Simulation summary

1. hexagonal graphite (carbon), nanosheet, 2 layers: r2SCAN+rVV10 (remark: without LO-TO splitting) highest phonon wavenumber at q = 0 (without LO–TO splitting) 1600 cm-1
2. Y2La4O9 (C2/m, #12), (001) slab, 8.8 Å film: r²SCAN VBM depth below vacuum 5.12 eV
3. SnZnTi2 (Pmmm, #47), (110) slab, 4.7 Å film: GGA-PBE workfunction 4.20 eV
4. PtRbCsCl6 (F-43m, #216): GGA-PBE effective mass of electrons 0.92 mₑ